Calculated properties

1. cerium gadolinium neptunium oxide (CeGd2NpO6) in Pm, monoclinic: r2SCAN V/N 15 Å3/atom
2. rubidium iron iodide (RbFeI4) in P-1, triclinic: r2SCAN+U+rVV10 formation enthalpy -0.7 eV/atom